gas-phase reaction Ir(thd)(CO)2 → Ir(CO)2 + thd, thd: 2,2,6,6-tetramethyl-3,5-heptanedionato by PBE0-D3(BJ) (remark: not checked against measurements; spin-orbit coupling is treated only roughly) => enthalpy of bond dissociation at 298 K 444.2 kJ/mol, ΔS_rxn at 298 K and 1 bar 225 J/(mol K)
HfO2 [Pca21], vacancy of Hf, net spin 0 μB at charge 0 and 1 μB at charge -1 by DD-r²SCAN + one-dimensional multiphonon theory with HSE06 coupling (remark: the same atoms are lower as another defect; a lower electronic state was found; the carrier changes its orbital on the way; one vibration describes it poorly; other routes probably dominate; such values missed their lab check badly, and real capture can be far faster) => direct multiphonon-emission cross section for valence-band hole capture at 300 K, q = -1 3.3e-19 cm²
NH3-assisted hydrolysis of the Si-Cl bond of Si(SiH3)3-Cl (cluster model of halogen-etched Si) in water, 3 added explicit waters, c(etchant) = 1 mol/L, along the associative path by ωB97M-V/C-PCM//B3LYP-D4 (remark: this method missed its lab check; no saddle was found, so a constrained structure stands in for it) => G(TS1) − G(separated reactants) for Si–O formation at 25 °C 34.0 kJ/mol
gas-phase ion-pair formation e⁻ + SnH2(PMe3) → SnH2⁻ + PMe3⁺ + e⁻ by PBE0-D3(BJ)//ωB97X-D3(BJ) (remark: not checked against measurements) => Eth (thermochemical, 0 K) 7.65 eV
single-layer In2Se3 (α-In2Se3 prototype), under +4% biaxial strain, relaxed from a polar initial structure, fourfold-coordinated metal at the bottom and sixfold-coordinated metal on top by HSE06 on r²SCAN+rVV10 geometries (remark: not checked against measurements) => out-of-plane 2D polarization (positive upward) -11.56 pC/m, vacuum-to-vacuum electrostatic potential step (top minus bottom) -1.305 V
α-aluminum oxide [R-3c], complex formed by a hydrogen interstitial defect and a carbon-on-oxygen substitution (H_{i}–C_{O}), q = -1, point group C1 by PBEsol at r²SCAN's lattice => carbon–hydrogen bond distance in the defect center 1.095 angstrom
Pd (palladium) [Fm-3m], hydrogen interstitial defect (H_{i}), another low-energy configuration, H with 6 neighboring Pd, 1.96 Å from the closest Pd site of the perfect crystal by r2SCAN meta-GGA (remark: run without spin, though r2SCAN would give the crystal moments; rough, from a coarse k-mesh) => trace of the relaxation volume tensor 2.5 Å^3
clean (10-10) surface of wurtzite ZnO, Cl atom (in Cl3Hf; bonded to Hf) of the adsorbed product of the step HfCl4 → HfCl3* + Cl*, surface concentration Γ = 0.75 nm⁻² by PBEsol ΔSCF on r²SCAN+rVV10 geometries (remark: its lab check passed, but had no case like this; the product may have lower forms) => EB(Cl 2p3/2) (adsorbate-free surface E_vac = 0, calibrated to one experimental line) 204.73 eV
gaseous As(SiH3), name: (silyl)arsenic by ωB97X-D3(BJ) => vibrational zero-point energy 0.676 eV, minimum harmonic frequency ω_min 380 cm^-1, highest harmonic vibrational frequency 2241 cm^-1
gas-phase ion-pair formation e⁻ + MoO2(NEt2) → MoO(NEt2)⁺ (rearranged) + O⁻ + e⁻ by B2GP-PLYP-D3(BJ)//ωB97X-D3(BJ) (remark: not checked against measurements) => Eth (thermochemical, 0 K) 12.09 eV
gaseous Mn(CO)3, name: tricarbonylmanganese by ωB97M-V without VV10//ωB97X-D3(BJ) => dipole moment 0.08 D
WC (tungsten carbide) [P-6m2], random substitution of carbon by chlorine, 24% of C sites, equivalent to 11.8 per 100 total lattice sites, no thermal vibrations, isotropic average by PBEsol + Kubo-Greenwood (remark: not checked against measurements) => residual (zero-temperature) resistivity 112 μΩ·cm, ρ_res/c (c = defect concentration) 9.5 μΩ cm per % of sites
OH-covered a-SiO2 with 4.1 OH nm⁻², reaction O-H* + (O)2Al(OiPr)* → (O)3Al* + iPrOH (later ligand exchange; following O-H* + AlMe2(OiPr) → O-AlMe(OiPr)* + CH4 and then O-H* + O-AlMe(OiPr)* → (O)2Al(OiPr)* + CH4; the grafted Al is bonded to two O, one OH and one Si of the surface), slab model with a 1.45 nm² lateral cell by transition-state theory on RPBE//r²SCAN+rVV10 (remark: r2SCAN+rVV10 missed its lab check on barriers; one patch of a glass that a learned potential made; the products lie above the transition state) => log10 of the rate constant in s⁻¹ at 100 °C 7.2, log10 of the rate constant in s⁻¹ at 200 °C 8.2, log10 of the rate constant in s⁻¹ at 300 °C 8.8, log10 of the rate constant in s⁻¹ at 400 °C 9.3
non-crystalline Si3N4 with 4.3 surface NH2 and 4.3 surface NH per square nanometer, reaction N-H* + HfCp(NMe2)3 → N-Hf(C5H5)(NMe2)2* + HNMe2 (HfCp(NMe2)3 = (cyclopentadienyl)tris(dimethylamido)hafnium) at a full inhibitor layer of benzotriazole (bound by benzotriazole + NH2* → C6H4N3* + NH3; 3.4 per nm²), less one molecule per cell,, 1.16 nm² of surface per supercell by optB88-vdW//r²SCAN+rVV10 (remark: not checked against measurements; its edge-sharing tetrahedra may be unusually reactive; one patch of a glass that a learned potential made; the slab has a lower form) => ETS − E(separated reactants) 0.32 eV, transition-state energy relative to the adsorbed state 1.56 eV, ETS(inhibited) − ETS(uninhibited), each at its best site 0.93 eV, adsorbed-product state energy with respect to the isolated reactants 0.24 eV, net reaction energy with reactants and products at infinite separation 0.13 eV
SiH(NMe2)3 adsorbed on a free monolayer of MoS2, associative (non-dissociative) adsorption at 0.72 nm⁻² by r²SCAN+rVV10 => E_def,surf 0.00 eV, molecular deformation energy on adsorption 0.03 eV, interaction energy of the deformed adsorbate and surface -0.61 eV, nonlocal dispersion contribution to the adsorption energy -0.50 eV
Al2O3 on In0.5Ga0.5As(001) (As-term.), In atom (bonded to 3 As at 2.55 to 2.56 Å; 4.2 Å from the defect's centre; 5.7 Å into the In0.5Ga0.5As from the interface) at O on As's site with added H (charge +2; 3.0 Å into the In0.5Ga0.5As from the interface) in a stack by PBEsol ΔSCF on HSE06 geometries (remark: atoms' shifts narrowly missed their lab check; one small model of the interface; the alloy is an ordered stand-in) => In 3d binding energy shift with respect to the same atom without the defect 0.65 eV, initial-state In 3d binding energy shift relative to the same atom in the defect-free structure 0.72 eV, core-hole screening contribution to the In 3d shift with respect to the same atom in the absence of the defect -0.07 eV
gas-phase reaction BH2F → BH2 + F by r²SCAN-D4//PBE0-D3(BJ) (remark: not checked against measurements) => enthalpy of bond dissociation at 298 K 692.3 kJ/mol
4H-silicon carbide, carbon interstitial (C_{i}), 4H structure, spin-1 center with net charge 0 and roughly Cs symmetry by HSE06 hybrid DFT => N↑ − N↓ summed over all C atoms 1.62 electrons, N↑ − N↓ summed over all Si atoms 0.38 electrons
cuprite (copper(I) oxide), titanium-on-copper substitution (Ti_{Cu}), at the chemical-potential limit giving the lowest formation energy, Δμ(Ti) = -6.86 eV, Δμ(Cu) = 0 eV (elemental references) by r²SCAN with HSE06 band edges (remark: not checked against measurements) => defect formation energy ΔHD,q (q = +2, EF = EV) 3.73 eV, defect formation energy ΔHD,q (q = +1, EF = EV) 4.56 eV, energy of defect formation with the Fermi level at the gap centre 5.58 eV
bimolecular gas-phase exchange MoBr4 + Al(CH3)2Cl → MoBr3Cl + Al(CH3)2Br by collision-limit rate theory on ωB97M-V//ωB97X-D3(BJ) (remark: not checked against measurements; no saddle was found, and the real rate may be far lower) => common logarithm of an upper bound on the second-order rate coefficient in cm³ molecule⁻¹ s⁻¹ at 100 °C in the infinite-pressure limit -10.1, common logarithm of an upper bound on the second-order rate coefficient in cm³ molecule⁻¹ s⁻¹ at 200 °C in the infinite-pressure limit -9.9, common logarithm of an upper bound on the second-order rate coefficient in cm³ molecule⁻¹ s⁻¹ at 300 °C in the infinite-pressure limit -9.8, common logarithm of an upper bound on the second-order rate coefficient in cm³ molecule⁻¹ s⁻¹ at 400 °C in the infinite-pressure limit -9.7
pristine RuAl(110), surface Ru atom (bonded to 6 Al and 4 Ru, and to 2 Br of the adsorbate; 0.3 Å above the adsorbate-free surface's top heavy atom) beside reacted SiBr4 (split into BrSi (on Ru), 2 × Br (on Al and Ru) and Br (on Ru)), surface concentration Γ = 1.00 nm⁻² by r²SCAN ΔSCF on r²SCAN+rVV10 geometries (remark: its lab check passed, but had no case like this; its calibration, in a metal, may not carry over; other products may be lower) => Ru 3d5/2 core-electron binding energy (CEBE) from EF on a scale anchored to one measured line 278.92 eV
boron-doped SiGe (F-43m) with a dopant concentration of 8.7×10²⁰ atoms/cm³ (3.7% of the germanium replaced), chemically ordered alloy, periodic neutral impurities, r2SCAN lattice of the undoped host, spin-orbit coupling neglected by LAK on r²SCAN geometries (remark: the same calculation in HSE06 missed its lab check) => calculated ΔEg on doping (host-like band edges) -0.026 eV
wurtzite GaN [P63mc], Sn migration by the interstitial mechanism, path: the lowest for long-range travel within one plane, charge +2 by r2SCAN meta-GGA (remark: a rival form or path lies close; not checked against measurements) => ΔVm (> 0 if the migration barrier rises under compression) -0.4 Å^3, rate of change of the diffusion barrier with equibiaxial tensile strain in the (001) plane -100 meV/%, min. dE_m/dε over orientations (uniaxial stress ∥ [100], tensile ε > 0) -75 meV/%, upper limit over orientations of the slope of hopping barrier versus tensile strain, uniaxial loading along [100] -5 meV/%
[Hf(O2)(OH)4(H2O)]²⁻ dianion in the aqueous phase, distorted pentagonal bipyramidal, singlet, ligand bound by 2 O; ligand, in any protonation state: peroxide by ωB97M-V/SMD//B3LYP-D4 with no outer waters => ε_HOMO -8.332 eV, LUMO energy level (E_LUMO, potentially a diffuse state) 0.897 eV, ΔE_solv (continuum model) -987.4 kJ/mol, dipole moment about the center of mass 10.95 D
AlN(10-10) with all Al on-top sites singly occupied by NH2 and all N on-top sites by H, band of the symmetric Si-C stretch of CH3 bonded to Si (mixed with the wag of NH2 bonded to Al; one mode per cell) at the reacting site after the step N-H* + SiMe3(NMe2) → N-SiMe3* + HNMe2, computational cell 0.9 nm² in area by DFT (PBEsol) (remark: the product may have lower forms; less sure, as it couples to atoms that were held) => band position (harmonic approximation) 627 cm^-1
otherwise H-covered Si(001)-2×1 under −3.0% in-plane strain, reaction Cl* + H* → HCl(g) (recombinative desorption) at the two atoms of one dimer (Si-Cl and Si-H), slab model with a 2.22 nm² lateral cell by ωB97M-V//r²SCAN+rVV10 (remark: not checked against measurements) => net reaction energy to the desorbed, separated products 3.14 eV, energy of reaction to the adsorbed products (desorption not included) 2.79 eV, desorption energy of the volatile product 0.35 eV
Gd-doped wurtzite AlN with Gd on 8.33% of cation sites, stress-free, Al44Gd4N48 SQS supercell, one configuration by r2SCAN meta-GGA => static dielectric constant perpendicular to c at fixed strain 8.59, κ33 (static, fixed strain) 10.33
antipolar orthorhombic (Pbca) HfO2 with Gd on 12.5% of the cation sites, Ce on 6.25% of the cation sites and compensating vacancies on 3.12% of the O sites, stress-free, one quasi-random Hf26Gd4Ce2O62 cell by HSE06 on r²SCAN+rVV10 geometries (remark: not checked against measurements; 4f levels left out) => calculated energy gap (counting any defect levels) 3.57 eV
the gas-phase dissociative electron attachment e⁻ + GeF3(NH2) → GeF2(NH2) + F⁻ by PBE0-D3(BJ)//ωB97X-D3(BJ) (remark: not checked against measurements) => Eth (thermochemical, 0 K) 1.94 eV
Y-doped wurtzite GaN with Y on 8.33% of cation sites, biaxially strained (+3%) (0001) film, single Ga44Y4N48 SQS, coherent polarization reversal through the layered hexagonal phase by DFT (PBEsol) (remark: the same calculation in r2SCAN+rVV10 missed its lab check; real films switch at far lower fields) => forward intrinsic coercive field (maximum-slope estimate from the switching path) 29.2 MV/cm, intrinsic Ec from the steepest slope of the path (backward) 29.2 MV/cm
isolated Cs atom on a suspended pristine 1T-PtSe2 monolayer, TS for passing through the sheet by r²SCAN+rVV10 => distortion energy of the sheet 6.91 eV
interstitial Rh in amorphous Cu50Zr50, geometry-optimized from the largest cavities, site average by PBEsol on r²SCAN geometries (remark: not checked against measurements; a learned potential made the glass; other atoms move most in some hops) => insertion energy at the transition state of the easiest hop, with respect to bulk Rh -0.24 eV